First-principles data

r2SCAN+rVV10 predicts that cubic barium stannate (110) with a cuprite cuprous oxide (110) overlayer has an interfacial work of separation of 1.64 J/m2, a shortest distance across the interface of 1.83 angstrom and an interfacial dipole of -0.488 eV.